DFT results

LDA predicts that Zn3AuPdNi in I4/mmm (remark: doubtful: it includes the strain energy of another functional's geometry) has a formation energy referenced to the P4/mmm phases of NiAu2Zn3 and NiPd2Zn3 of -5.679 meV/atom.